First-principles data

An In atom (with a share of the trapped electrons; neighbours O at 1.99, 2.20 and 2.21 Å; nearest metal Zn at 2.53 Å; 4.02 Å from the defect) at interstitial H (charge -1; as a hydroxyl; nearest metals Zn at 2.1 Å, Ga at 2.3 Å, Ga at 2.5 Å, In at 2.9 Å and In at 3.2 Å) in amorphous InGaZnO4 (cooled at 270 K/ps) was studied in LAK on r2SCAN geometries (remark: such values missed their lab check, which had only other elements; a learned potential made the glass; metals trap two of the electrons, and in HSE06 such forms are almost never as stable as charge +1; includes a lasting rearrangement of the glass; the sign means little, as η is near 1), where its ¹¹⁵In quadrupole coupling C_Q (eQV_zz/h) equals -370 MHz and its EFG asymmetry parameter η equals 0.99.
the reaction Al(acac)(CH3)2* → Al(acac)(CH3)* + CH3* on Mo(111) (acac: acetylacetonate) was studied in rev-vdW-DF2 (remark: this method missed its lab check), where its energy barrier for the surface reaction from the adsorbed initial state equals 0.57 eV and its saddle-point energy with respect to the gaseous reactant equals -2.47 eV.
Within r2SCAN+rVV10, the reaction Hf* + 4 F* + 4 SiH4(g) → Hf vacancy + HfH4(g) + 4 SiH3F(g) at a top Hf atom (originally bonded to 5 F and 1 O) on amorphous HfO2 film surface carrying 6.7 fluorine atoms per nm² (1.19 nm² slab cell) (remark: this method missed its lab check on which materials etch; one patch of a glass that a learned potential made; the surface is metastable, as it has a lower form) is found to have a net reaction energy per atom removed of 9.31 eV.
interstitial F in amorphous In-Ga-Zn oxide (In:Ga:Zn = 3:2:1) (at a site where it rests at charge -1 as a fluoride ion, with F bonded to Ga at 2.04 Å, In at 2.21 Å, Fermi level at the conduction band minimum, against ½F2) was studied in HSE06 (relaxed in HSE06) (remark: a learned potential made the glass; not checked against measurements; one site in one model), where its formation energy in charge state -1 equals -3.02 eV.